{"formula": "Hf₂Se₆Zr", "sg": "P-3m1, no. 164", "case": "Bi replacing Zr, 1 in 4", "xc": "PBE+D3(BJ)", "length of lattice vector a [Å]": 3.759, "lattice constant c [Å]": 18.06, "mean dopant-site bond length (CN = 6) [Å]": 2.831, "per-atom volume change ΔV/V0 [%]": 1.115}
{"formula": "BeO₂Zn", "sg": "I-42d, no. 122", "case": "Ag replacing Zn, 1 in 10", "xc": "PBE", "M_tot per cell [μ_B]": 1, "largest atomic spin magnetic moment [μ_B]": 0.311}
{"formula": "ordered SrZr₀.₅Ti₀.₅O₃", "sg": "I4/m, no. 87", "xc": "PBEsol", "length of lattice vector a [Å]": 5.605, "lattice constant c [Å]": 8.071, "density [g cm⁻³]": 5.374, "average nearest-neighbor distance [Å]": 2.094, "minimum distance between any two atoms [Å]": 1.956}
{"formula": "Cl₄H₂Mg₃", "sg": "I4/mmm, no. 139", "xc": "PBEsol", "remark": "doubtful", "average electron effective mass [m_0]": 0.65}
{"formula": "Al₃Ti", "sg": "C2/m, no. 12", "case": "Hf replacing Ti, 1 in 6", "xc": "SevenNet-l3i5 (machine-learned potential)", "ΔE_sub [eV]": 0.3}
{"formula": "MoP₂", "sg": "Cmc2₁, no. 36", "case": "(010) face, 5.6 Å film", "xc": "PBEsol", "E_vac − EF [eV]": 5.0}
{"formula": "Fe₂Mn", "sg": "I4/mmm, no. 139", "xc": "r2SCAN", "near-Fermi-level density of states (DOS, window half-width ≈ 0.2 eV) [states/eV per atom]": 1.156, "average band velocity magnitude at EF [10⁵ m/s]": 2.876, "spin polarization near EF [%]": 7.24, "largest atomic spin magnetic moment [μ_B]": 2.647}
{"formula": "GaTe", "sg": "R3m", "case": "sheet, 3 layers", "xc": "LDA", "remark": "doubtful", "electron affinity (EA) [eV]": 4.3}
{"formula": "ordered Sn₀.₂₅Si₀.₂₅Ge₀.₅O₂", "sg": "P-1, no. 2", "xc": "SevenNet-0 (machine-learned potential)", "polycrystalline transverse sound velocity [km s⁻¹]": 4.499, "Debye temperature ΘD from the average sound velocity [K]": 692.5}
{"formula": "BiInSTe₂", "sg": "Cm, no. 8", "xc": "PBE+D3(BJ)", "V/N [Å³/atom]": 29}
{"formula": "NiHI", "sg": "P63/mmc", "case": "(11-20) surface, 8.8 Å film", "xc": "PBE", "geometric slab thickness excluding atomic radii [Å]": 7.330, "minimum distance between any two atoms [Å]": 1.625}
{"formula": "ordered InSe₀.₅S₀.₅", "sg": "R3m, no. 160", "case": "isolated sheet, 4 layers", "xc": "PBE+D3(BJ)", "remark": "doubtful", "ionization energy [eV]": 5.9}